Simulation summary

## CaAs2N4 (Cc)
r2SCAN results
remark: doubtful
hole effective mass (harmonic mean over directions): 1.277 m_e

## KSeO2H (P21/m)
HSE06 results
remark: doubtful
hole effective mass (harmonic mean over directions): 1.879 m_e